formula	case	functional	remark	result
clean TiN (100) facet	MoCl5 adsorbed on a full inhibitor layer of isopropanol (bound by iPrOH → C3H7O* + ½ H2; 5.0 per nm²), surface cell area 1.78 nm², p = 10 Pa	transition-state theory on r2SCAN+rVV10	not checked against measurements; each molecule is taken to wait as the bound ion; the adsorbed precursor is ionized, so this holds only at about one per cell; with estimated vibrations	log10 of the equilibrium fractional coverage by the intact molecule at 400 °C, ignoring reactions 0.0
Mo(110), with half a layer of O in threefold hollows (2×1)	MoCl5 adsorbed on a full inhibitor layer of aniline (bound by aniline → C6H6N* + ½ H2; 3.9 per nm²), less one molecule per cell,, 1.82 nm² cell, gas at 10 Pa	transition-state theory on optB88-vdW//r2SCAN+rVV10	not checked against measurements; the adsorbed precursor is ionized, so this holds only at about one per cell; with estimated vibrations	log10 of the equilibrium fractional coverage by the intact molecule at 400 °C, ignoring reactions -4.0
bare W(110) surface	tetrakis(dimethylamido)hafnium adsorbed on a full inhibitor layer of diethyl disulfide (bound by Et2S2 → 2 C2H5S*; 2.7 per nm²), surface cell area 1.48 nm², p = 10 Pa	transition-state theory on optB88-vdW//r2SCAN+rVV10	not checked against measurements; with estimated vibrations	log10 of the equilibrium fractional coverage by the intact molecule at 250 °C, ignoring reactions -7.0
bare Cu(111) surface	H2 adsorbed on a full inhibitor layer of isopropanol (bound by iPrOH → C3H7O* + ½ H2; 3.4 per nm²), surface cell area 1.48 nm², p = 10 Pa	transition-state theory on r2SCAN+rVV10	this method missed its lab check on layers' densities and losses	log10 of the equilibrium fractional coverage by the intact molecule at 250 °C, ignoring reactions -8.4
La2O3(0001) (hexagonal, hydroxylated, 10.0 OH/nm²)	tricarbonyl(trimethylenemethane)ruthenium adsorbed on a full inhibitor layer of butanethiol (bound by BuSH + OH* → C4H9S* + H2O; 5.8 per nm²), surface cell area 1.20 nm², p = 10 Pa	transition-state theory on rev-vdW-DF2//r2SCAN+rVV10	not checked against measurements; the slab has a lower form; the surface has many forms, and lower ones may exist; with estimated vibrations	log10 of the equilibrium fractional coverage by the intact molecule at 250 °C, ignoring reactions -11.9
silicon (100)-(2×1) surface in which every dimer carries one OH group and one hydrogen atom (OH always on the same side of the row)	tetrakis(dimethylamido)hafnium adsorbed on a full inhibitor layer of (dimethylamino)trimethylsilane (bound by SiMe3(NMe2) + H* → SiC3H9* + C2H7N; 3.4 per nm²), surface cell area 1.18 nm², p = 10 Pa	transition-state theory on ωB97M-V//r2SCAN+rVV10	not checked against measurements; with estimated vibrations	log10 of the equilibrium fractional coverage by the intact molecule at 250 °C, ignoring reactions -9.7
bare Co(0001) surface	H2O adsorbed on a full inhibitor layer of (dimethylamino)trimethylsilane (bound by SiMe3(NMe2) → SiC5H14N* + ½ H2; 2.0 per nm²), surface cell area 1.47 nm², p = 10 Pa	transition-state theory on rev-vdW-DF2//r2SCAN+rVV10	r2SCAN+rVV10 missed its lab check on layers' densities and losses	log10 of the equilibrium fractional coverage by the intact molecule at 250 °C, ignoring reactions -7.0
bare Ru(0001) surface	tetrakis(dimethylamido)hafnium adsorbed on a full inhibitor layer of pentanenitrile (bound by BuCN → C5H8N* + ½ H2; 2.5 per nm²), surface cell area 1.57 nm², p = 10 Pa	transition-state theory on r2SCAN+rVV10	not checked against measurements; with estimated vibrations	log10 of the equilibrium fractional coverage by the intact molecule at 250 °C, ignoring reactions -7.7
bare Ir(111)	bis(cyclopentadienyl)ruthenium adsorbed, 1.02 nm² cell, gas at 10 Pa	transition-state theory on rev-vdW-DF2//r2SCAN+rVV10	this method missed its lab check on desorption; crowded by its periodic images; the adsorbed molecule has a nearly broken bond	log10 of the equilibrium fractional coverage by the intact molecule at 250 °C, ignoring reactions 0.0
a-SiO2 with a surface OH coverage of 4.1 per nm²	Co(CO)3(NO) adsorbed, surface cell area 1.45 nm², p = 10 Pa	transition-state theory on optB88-vdW//r2SCAN+rVV10	not checked against measurements; one patch of a glass that a learned potential made; the slab has a lower form	log10 of the equilibrium fractional coverage by the intact molecule at 250 °C, ignoring reactions -6.1
native-oxide model for ruthenium consisting of a disordered RuO2 layer on Ru(0001) with 3.8 OH per square nanometre	tetrakis(dimethylamido)hafnium adsorbed on a full inhibitor layer of acetylacetone (enol) (bound by Hacac + OH* → C5H7O2* + H2O; 2.5 per nm²), less one molecule per cell,, surface cell area 1.57 nm², p = 10 Pa	transition-state theory on r2SCAN+rVV10	not checked against measurements; one patch of a glass that a learned potential made; with estimated vibrations	log10 of the equilibrium fractional coverage by the intact molecule at 250 °C, ignoring reactions -1.5
clean amorphous Al2O3	HfCl4 adsorbed on a full inhibitor layer of aniline (bound by aniline → C6H6N* + H*; 2.7 per nm²), less one molecule per cell,, surface cell area 1.11 nm², p = 10 Pa	transition-state theory on optB88-vdW//r2SCAN+rVV10	not checked against measurements; one patch of a glass that a learned potential made; with estimated vibrations	log10 of the equilibrium fractional coverage by the intact molecule at 250 °C, ignoring reactions 0.0
aminated m-HfO2(001) with 3.8 bridging NH2/nm² and 3.8 bridging OH/nm²	bis(ethylcyclopentadienyl)ruthenium adsorbed, surface cell area 1.06 nm², p = 10 Pa	transition-state theory on optB88-vdW//r2SCAN+rVV10	not checked against measurements; crowded by its periodic images; the slab has a lower form	log10 of the equilibrium fractional coverage by the intact molecule at 250 °C, ignoring reactions -4.0
native oxide of molybdenum, modeled as amorphous MoO3 with 4.1 OH per nm²	HfCl4 adsorbed on a full inhibitor layer of ethanol (bound by EtOH + OH* → C2H5O* + H2O; 3.4 per nm²), less one molecule per cell,, surface cell area 1.46 nm², p = 10 Pa	transition-state theory on rev-vdW-DF2//r2SCAN+rVV10	not checked against measurements; one patch of a glass that a learned potential made; with estimated vibrations	log10 of the equilibrium fractional coverage by the intact molecule at 250 °C, ignoring reactions -0.8
wurtzite CoO(0001) with 5.7 bridging OH per nm² (a model of native cobalt oxide)	MoCl5 adsorbed on a full inhibitor layer of 3-hexyne (bound by hexyne + H* → C6H11*; 2.8 per nm²), surface cell area 1.40 nm², p = 10 Pa	transition-state theory on HSE06-D3(BJ)//r2SCAN+rVV10	not checked against measurements; its electronic state is in doubt; the adsorbed precursor is ionized, so this holds only at about one per cell; with estimated vibrations	log10 of the equilibrium fractional coverage by the intact molecule at 400 °C, ignoring reactions -9.0
clean C54-TiSi2(001) surface	MoCl5 adsorbed on a full inhibitor layer of ethanol (bound by EtOH → C2H5O* + H*; 5.1 per nm²), less one molecule per cell,, surface cell area 1.57 nm², p = 10 Pa	transition-state theory on r2SCAN+rVV10	not checked against measurements; the slab has a lower form; with estimated vibrations	log10 of the equilibrium fractional coverage by the intact molecule at 400 °C, ignoring reactions 0.0
amorphous Si3N4 with 4.3 NH2 and 4.3 NH per nm²	bis(ethylcyclopentadienyl)ruthenium adsorbed on a full inhibitor layer of phenol (bound by phenol → C6H5O* + H*; 1.7 per nm²), less one molecule per cell,, 1.16 nm² cell, gas at 10 Pa	transition-state theory on HSE06-D3(BJ)//r2SCAN+rVV10	not checked against measurements; one patch of a glass that a learned potential made; the slab has a lower form; with estimated vibrations	log10 of the equilibrium fractional coverage by the intact molecule at 250 °C, ignoring reactions -2.1